DFT results

crystal	space group	system	method	remark	net atomic charge of Bi from Bader analysis, defect charge state +2 [e]
cubic ordered Mg₀.₁₂₅Zn₀.₈₇₅Se	F-43m	Bi-for-Se substitution, ordered alloy, 16e, Zn×4 at 2.47 Å on average	DFT (r2SCAN)	this charge state isn't settled	0.14